Calculated properties

W2Mo (I4/mmm), (100) surface plane, slab thickness = 11.0 Å / PBEsol / E_surf 4.1 J m-2